First-principles data

| Compound | Case | Method | Remark | QTAIM charge of Au at the start of migration [e] | Total spin magnetic moment at the initial NEB endpoint [μB] | dNN(Au) in the initial state of migration [Å] | E_strain(IS) of the amorphous host, migration [eV] |
|---|---|---|---|---|---|---|---|
| interstitial Au atom in fluorinated silicate glass (SiOF) containing 7% F | defect charge 0, ensemble average over cells | r2SCAN | the glass is a bond-switching model | 0.03 | 1 | 3.09 | 0.02 |